Computed values

According to r2SCAN, rhombohedral LaLuCu2O6 [R32, No. 155] has a cell volume per atom of 11 Å³ per atom.

At the PBEsol level, Sc_Ca in tetragonal Ca2Zn7Al [P-4m2, No. 115] (on 1 of 8 sublattice sites) shows a substitutional energy of 0.1 eV.

At the r2SCAN level, hexagonal MgZrSe2 [P6_3/mmc, No. 194] (remark: doubtful) shows a reciprocal of the direction-averaged inverse hole effective mass of 0.384 m_e.

According to BEEF-vdW, an atomically thin sheet of orthorhombic VTe5 [Cmcm, No. 63] (2-layer-thick film) (remark: doubtful) has a degree of spin polarisation around EF of 44.66 %.

At the mBEEF level, a (001) film of VFe2Pt2 (about 8 Å thick ({110} on the underlying tetragonal axes), with Ir for the outermost Pt) (remark: doubtful) shows a work function of 4.7 eV.

According to r2SCAN, F_O in hexagonal Sc3ZnO [P6_3/m, No. 176] (on 1 of 6 sublattice sites) has a D(E) averaged from about 0.4 eV below to about 0.4 eV above EF of 0.877 states/eV per atom.

According to r2SCAN+rVV10, Sb_In in h-yttrium indate (on 1 of 6 sublattice sites) has a substitutional energy of 2.2 eV.

According to vdW-DF2, a neutral Sr vacancy in SrAgAl6 [P4/mmm] (32-atom cell, from the pure elements) (remark: doubtful: it includes the strain energy of another functional's geometry) has a defect formation enthalpy ΔHf of 2.0 eV.